| Crystal | Space group | System | Functional | Remark | Result | experiment |
|---|---|---|---|---|---|---|
| Cr2WMoN4 | Cm | - | PET-OMat-S (machine-learned potential) | - | shear modulus (Hill average) 190.3 GPa; Young's modulus (Hill average) 474.4 GPa; Poisson's ratio (Hill average) 0.246; longitudinal speed of sound in a polycrystal 7.557 km/s; transverse speed of sound in a polycrystal 4.386 km/s; elastic Debye temperature 690.9 K | - |
| TlFeO2F2 | P-1 | - | PBE+U | - | lattice constant a 3.862 Å; lattice constant b 6.098 Å; lattice constant c 6.710 Å | - |
| GeSb$_{2}$Te$_{4}$ | - | 2D sheet | MACE-MPA-0 (machine-learned potential) | - | lowest optical phonon at the zone centre (negative if imaginary) 34.20 cm⁻¹ | - |
| CeOTe | - | sheet | r²SCAN | doubtful | density of states within about 0.2 eV of the Fermi level 0.719 states/eV per atom | - |
| Cs2PbMgBr6 | Pmm2 | - | SevenNet-l3i5 (machine-learned potential) | without LO-TO splitting | highest zone-center phonon 261 cm⁻¹ | - |
| Ca$_{2}$N | R$\bar{3}$m | - | PBEsol | - | resistivity times mean free path, ρλ (in the basal plane) 22.48 10⁻¹⁶ Ω m²; resistivity times mean free path, ρλ (along c) 293.5 10⁻¹⁶ Ω m² | - |
| In$_{3}$AlAs$_{4}$ | R3m | -1.6% biaxial strain in the (0001) plane | PBE+D3(BJ) | - | volume 26.7 Å³ per atom | - |
| LaSi$_{2}$ | P4$_{1}$32 | - | WC | - | density of states within about 0.4 eV of the Fermi level 0.696 states/eV per atom | - |
| HgZnTe2 | R3m | +1.2% biaxial strain in the (0001) plane | PET-MAD-S 1.6 (machine-learned potential) | - | energy relative to the unstrained cell 2.113 meV/atom; mean in-plane stress, positive in tension 0.886 GPa | - |
| epsilon-MoO$_{3}$ | - | - | optB88-vdW | doubtful: it includes the strain energy of another functional's geometry | energy relative to the P21/c structure 27.64 meV/atom | - |
| Cd2SeS | Pmn21 | +1.5% biaxial strain in the (001) plane | PBE | without LO-TO splitting | highest zone-center phonon 260 cm⁻¹ | - |
| PdFe | Pm$\bar{3}$m | - | r²SCAN+rVV10 | not the ground state | magnetic moment 1.80 μB per atom | PdFe (disordered fcc, Fm-3m): saturation moment per atom = 1.5 μB (298 K, atomically disordered) |